| Formula | System | Method | Remark | Result |
|---|---|---|---|---|
| InGaZnO₄ with an amorphous structure | O atom (bonded to 2 In, 1 Ga and 1 Zn at 1.81 to 2.30 Å), defect-free quenched configuration #8 | r2SCAN | such values missed their lab check; a learned potential made the glass; the sign means little, as η is near 1 | nuclear quadrupole coupling constant C_Q of ¹⁷O -3.13 MHz; EFG asymmetry parameter η 0.92 |
| amorphous In-Zn mixed oxide with a molar In-to-Zn ratio of 1:3 | O atom (bonded to 2 In and 2 Zn; 3.35 Å from the defect) (the lower in coupling of 2 such) at interstitial H (charge -1; as a hydroxyl; nearest metals Zn at 2.3 Å, Zn at 2.4 Å, In at 2.7 Å, Zn at 2.7 Å and Zn at 2.8 Å) | HSE06 on r2SCAN geometries | such values missed their lab check; a learned potential made the glass; it may ionize in a larger cell; metals trap two of the electrons, and in HSE06 such forms are almost never as stable as charge +1; the sign means little, as η is near 1 | nuclear quadrupole coupling constant C_Q of ¹⁷O -1.74 MHz |